DFT results

| Compound | Symmetry | Case | Theory | Remark | Result | experiment |
|---|---|---|---|---|---|---|
| tetragonal TlInSe2 | - | - | HSE06 | - | computed direct band gap 1.10 eV | smallest direct gap = 1.36 eV (TlSe type, single crystal, forbidden direct transition, extrapolated to zero pressure, optical absorption) |
| K4Re2OCl10 | I4/mmm | - | HSE06 | - | computed direct band gap 2.67 eV | - |
| LaMg2H7 | P41212 | - | HSE06 | - | computed direct band gap 3.75 eV | - |
| MgNiGeO4 | Imma | - | HSE06 | - | computed direct band gap 5.30 eV; crystal density 5.06 g/cm^3; formation energy with respect to competing phases 60 meV per atom | - |
| BiPtO4 | C2/m | - | r2SCAN+rVV10 | - | computed direct band gap 0.73 eV | - |
| Zn3Fe4S9 | P1 | - | HSE06 | - | computed direct band gap 1.65 eV | - |
| Ba3Cd2Sc2As2O5 | I4/mmm | - | HSE06 | - | computed direct band gap 2.05 eV | - |
| stibiocolumbite (NbSbO4) | - | - | HSE06 | - | computed direct band gap 3.87 eV; crystal density 5.61 g/cm^3; formation energy with respect to competing phases -15 meV per atom | band gap = 3.12 eV (powder), density = 5.68 g/cm³ (stibiocolumbite, calculated from unit cell, X-ray) |
| TlGeSe3 | Aea2 | - | r2SCAN | - | computed direct band gap 1.70 eV | - |
| BeReN3 | C2/m | - | HSE06 | - | computed direct band gap 1.52 eV | - |
| ZnGe(NH3)2(NH)S2 | R3 | - | HSE06 | - | computed direct band gap 3.12 eV; crystal density 1.48 g/cm^3; formation energy with respect to competing phases 43 meV per atom | - |
| Cs2SnI4Cl2 | I4/mmm | - | HSE06 | - | computed direct band gap 1.44 eV | - |
| BaMgSn2Se6 | I4/mcm | - | r2SCAN | - | computed direct band gap 1.75 eV | - |
| Ta2VN5 | P21/c | - | r2SCAN | - | computed direct band gap 0.93 eV | - |
| ordered InTe0.5Se0.5 | Cm | - | HSE06 | - | computed direct band gap 1.01 eV | - |
| SrCr2O4 | Pmmn | - | HSE06 | - | computed direct band gap 4.83 eV | - |
| Ca2In2O5 | Cmcm | ISPIN = 1 | r2SCAN | - | computed direct band gap 2.89 eV | - |
| NaAgFe2S4 | P21 | - | HSE06 | - | computed direct band gap 2.23 eV | - |
| Rb2SnO2S | Cmcm | - | HSE06 | - | computed direct band gap 3.48 eV | - |
| K4CdSbAs | R3m | - | HSE06 | - | computed direct band gap 1.30 eV; computed band gap in the presence of spin-orbit coupling 1.15 eV | - |
| K4LiSn2N3 | P41212 | - | r2SCAN | - | computed direct band gap 0.11 eV | - |
| Zn4HfN4 | Cmcm | - | r2SCAN | - | computed direct band gap 1.27 eV | - |
| RbKAuBi | Pbcm | - | HSE06 | - | computed direct band gap 1.53 eV; computed band gap in the presence of spin-orbit coupling 1.36 eV | - |
| Si2OI6 | R-3 | - | HSE06 | - | computed direct band gap 3.90 eV | - |
| TbZrVO6 | P-1 | - | r2SCAN | 4f levels left out | computed direct band gap 2.89 eV | - |
| AlSiCN | Pna21 | - | HSE06 | - | computed direct band gap 4.79 eV | - |
| CaY2Te4 | P2/m | - | HSE06 | - | computed direct band gap 1.22 eV | - |
| KWO3(NO3) | P21 | ISPIN = 1 | r2SCAN+rVV10 | - | computed direct band gap 1.89 eV | - |
| SrMgIn2O5 | Pnma | - | r2SCAN | - | computed direct band gap 2.30 eV | - |
| Ti2Ge3SiF18 | P-1 | - | HSE06 | - | computed direct band gap 5.17 eV | - |
| SrGaS3 | Cmmm | - | r2SCAN | - | computed direct band gap 0.67 eV | - |
| PbSe3 | P-421m | - | r2SCAN | - | computed direct band gap 0.77 eV; computed band gap in the presence of spin-orbit coupling 0.11 eV | - |